Compound & Case & Theory & Distance between the central Zn and the leaving S [angstrom] & Absolute value of the imaginary frequency [1/cm] & Zn···Br distance for the bond being formed [angstrom] & Angle of the bond being formed to the leaving-group bond [°] \\
\hline
the transition state in the aqueous cleavage of the Zn-S bond of Zn(OH)(H2O)2-SH (a cluster model of ZnS) by HBr & 3 further explicit waters, etchant at 1 mol/L, its parts already together, direct path with no adduct; at this point: Zn-Br forms and Zn-S breaks & B3LYP-D4/C-PCM & 3.018 & 95 & 2.483 & 168 \\